DFT results

## ilmenite-type CaSnO3(0001) slab, 10.2 Å thick
DFT (PBEsol) results
nearest-neighbor distance averaged over all atoms: 2.102 Å
vertical distance between the film's topmost and bottommost nuclei: 8.605 Å
min. internuclear distance: 2.046 Å

## In2GaN3 (Cmc21), (100) surface, 10.4 Å film
DFT (PBE) results
nearest-neighbor distance averaged over all atoms: 2.026 Å
vertical distance between the film's topmost and bottommost nuclei: 8.545 Å
min. internuclear distance: 1.955 Å

## RhNiAl2 (P4/mmm), (110) surface, 6.2 Å film
DFT (r2SCAN) results
nearest-neighbor distance averaged over all atoms: 2.478 Å
vertical distance between the film's topmost and bottommost nuclei: 4.295 Å
min. internuclear distance: 2.396 Å

## O3-LiCoO2(11-20) slab, 7.1 Å thick
DFT (PBE) results
nearest-neighbor distance averaged over all atoms: 1.917 Å
vertical distance between the film's topmost and bottommost nuclei: 5.548 Å
min. internuclear distance: 1.864 Å